DFT results

[r2SCANh] monoclinic Ag2HgSiSeS3 (Cm): total magnetic moment per atom = 0.00 μB/atom
[DFT-r2SCAN] hexagonal Y2CS (P6_3/mmc): total magnetic moment per atom = 0.00 μB/atom
[DFT-r2SCAN] orthorhombic MoCoB (Pnma): total magnetic moment per atom = 0.00 μB/atom
[DFT-r2SCAN] CaLaAgF6 (P-6): total magnetic moment per atom = 0.00 μB/atom